According to r²SCAN+rVV10, an O atom (in C4H11O2Si; bonded to H and Si; accepting an H bond from O, donating an H bond to O) of the adsorbed product of the step O-Si(nPr)(OMe)2* + H2O → O-Si(nPr)(OH)(OMe)* + MeOH (earlier: Si(nPr)(OMe)3 binds at O-H and loses OMe as MeOH) on α-cristobalite SiO2(101) with 4.9 single silanols per nm² (coverage 0.61 per nm²) (remark: the product may have lower forms) has a bond distance R(O–H) of 0.97 Å, a bond distance R(O–Si) of 1.64 Å, a H···acceptor distance of the hydrogen bond accepted from O of 1.81 Å, a donated H-bond length (H···O) of 2.04 Å and a vertical distance above the highest heavy atom of the adsorbate-free surface of 1.3 Å.